DFT results

At the DFT-r2SCAN level, cubic SrTiO3 (Pm-3m) with Ta on 6.25% of the Ti sites (1.0×10²¹ cm⁻³) (periodic array of neutral dopants, at the undoped r2SCAN lattice) (remark: not checked against measurements; forms that distort the whole host were lower) shows a mean lattice strain Δa/a on cell relaxation of 0.234 %, a dopant lattice expansion coefficient β = (Δa/a)/N of 2.23 Å^3 and a calculated ΔE_g from dopant-induced strain only of -0.016 eV.
According to DFT-r2SCAN, CdTe (space group F-43m) doped with 9.0×10²⁰ cm⁻³ As occupying 6.25% of the Te sublattice (periodic neutral dopants, pristine r2SCAN+rVV10 cell) (remark: not checked against measurements) has a mean lattice strain Δa/a on cell relaxation of -0.493 %, a dopant lattice expansion coefficient β = (Δa/a)/N of -5.45 Å^3 and a calculated ΔE_g from dopant-induced strain only of 0.048 eV.
At the DFT-r2SCAN level, AlAs (F-43m) with C on 1.56% of the As sites (3.4×10²⁰ cm⁻³) (periodic array of neutral dopants, at the undoped r2SCAN lattice) (remark: not checked against measurements) shows a mean lattice strain Δa/a on cell relaxation of -0.322 %, a dopant lattice expansion coefficient β = (Δa/a)/N of -9.42 Å^3 and a calculated ΔE_g from dopant-induced strain only of -0.015 eV.
At the DFT-r2SCAN level, InAlP2 in the P-4m2 structure with 6.25% substitution of In by Ge (6.8×10²⁰ cm⁻³) (chemically ordered alloy, periodic neutral impurities, r2SCAN lattice of the undoped host) (remark: not checked against measurements) shows a mean lattice strain Δa/a on cell relaxation of -0.133 %, a lattice strain Δc/c₀ at zero stress of -0.026 %, a lattice strain perpendicular to the c axis upon cell relaxation of -0.187 %, a dopant lattice expansion coefficient β = (Δa/a)/N of -1.96 Å^3 and a calculated ΔE_g from dopant-induced strain only of -0.012 eV.
According to r²SCAN+rVV10, N-doped 2H-MoTe2 (P63/mmc) with 1% of Te sites substituted (2.6×10²⁰ cm⁻³) (charge-neutral periodic doped supercell of the layered bulk, at the pristine r2SCAN+rVV10 lattice parameters) (remark: not checked against measurements) has a mean lattice strain Δa/a on cell relaxation of -0.101 %, a lattice strain Δc/c₀ at zero stress of 0.042 %, a lattice strain perpendicular to the c axis upon cell relaxation of -0.173 %, a dopant lattice expansion coefficient β = (Δa/a)/N of -3.89 Å^3 and a calculated ΔE_g from dopant-induced strain only of 0.007 eV.
According to DFT-r2SCAN, iodine-doped cubic ZnS (space group F-43m), 1.56% S-site substitution, 4.0×10²⁰ cm⁻³ (neutral dopants on a regular lattice, r2SCAN cell of the dopant-free crystal) (remark: not checked against measurements) has a mean lattice strain Δa/a on cell relaxation of 0.382 %, a dopant lattice expansion coefficient β = (Δa/a)/N of 9.57 Å^3 and a calculated ΔE_g from dopant-induced strain only of -0.053 eV.
According to DFT-r2SCAN, ZnTe (F-43m) with In on 3.12% of the Zn sites (5.6×10²⁰ cm⁻³) (periodic array of neutral dopants, at the undoped r2SCAN+rVV10 lattice) (remark: not checked against measurements) has a mean lattice strain Δa/a on cell relaxation of 0.416 %, a dopant lattice expansion coefficient β = (Δa/a)/N of 7.48 Å^3 and a calculated ΔE_g from dopant-induced strain only of -0.064 eV.
According to DFT-r2SCAN, ZnTe (space group F-43m) doped with 2.8×10²⁰ cm⁻³ As occupying 1.56% of the Te sublattice (periodic neutral dopants, pristine r2SCAN+rVV10 cell) (remark: not checked against measurements) has a mean lattice strain Δa/a on cell relaxation of -0.139 %, a dopant lattice expansion coefficient β = (Δa/a)/N of -5.01 Å^3 and a calculated ΔE_g from dopant-induced strain only of 0.021 eV.
At the DFT-r2SCAN level, orthorhombic Pmc2₁ MgZnO2 with W at 2.6×10²¹ cm⁻³ on 12.5% of Mg sites (chemically ordered alloy, periodic neutral impurities, r2SCAN lattice of the undoped host) (remark: not checked against measurements; the host is distorted throughout the cell) shows a mean lattice strain Δa/a on cell relaxation of 0.654 %, a lattice strain along a if the cell were freed of -0.689 %, a linear strain along b after variable-cell relaxation of 1.322 %, a lattice strain Δc/c₀ at zero stress of 1.329 %, a dopant lattice expansion coefficient β = (Δa/a)/N of 2.47 Å^3 and a calculated ΔE_g from dopant-induced strain only of -0.100 eV.
At the r²SCAN+rVV10 level, 2H-MoS2 (P63/mmc) with Ti on 2% of the Mo sites (3.7×10²⁰ cm⁻³) (bulk layered crystal, periodic array of neutral dopants, at the undoped r2SCAN+rVV10 lattice) (remark: not checked against measurements) shows a mean lattice strain Δa/a on cell relaxation of -0.077 %, a lattice strain Δc/c₀ at zero stress of -0.649 %, a lattice strain perpendicular to the c axis upon cell relaxation of 0.210 %, a dopant lattice expansion coefficient β = (Δa/a)/N of -2.08 Å^3 and a calculated ΔE_g from dopant-induced strain only of -0.039 eV.